Simulation summary

With SCAN, we obtain for Fe4HfSi3 [P4/mmm, tetragonal] (-2% biaxial strain parallel to (001)) an E_strained − E_unstrained of 18.20 meV/atom and a mean in-plane stress σ∥ (positive = tensile) of -10.72 GPa.
Calculations on Ca2MgPd2 [Immm] (+0.8% biaxial strain in the (001) plane) with r2SCAN yield a lowest zone-centre optic mode frequency (negative when imaginary) of 95.61 cm⁻¹.